DFT-r2SCAN gives Hf2CN4 (P-3m1) a mean on site force constant (Hf) of 349 N/m, a mean on site force constant (C) of 865 N/m and a mean on site force constant (N) of 398 N/m. r2SCAN+rVV10 predicts that GaSrAs (Pnma) (at a temperature of 300 K) has a frequency below which heat is carried in 100 nm grains (50%) of 63 cm-1 and a frequency below which heat is carried in 100 nm grains (90%) of 130 cm-1.